DFT results

According to PET-MAD-S 1.6 (machine-learned potential), the neutral Ge_i defect in rhombohedral SnGe (R3m) (supercell of 32 atoms, under tin-rich conditions) has a defect formation energy of 2.90 eV.

According to HSE06 hybrid DFT, the neutral Sr_i defect in tetragonal Al4Au3MgSr2 (P-4m2) (relative to the pure elements, supercell of 30 atoms) (remark: doubtful: it includes the strain energy of another functional's geometry) has a defect formation energy of 2.80 eV.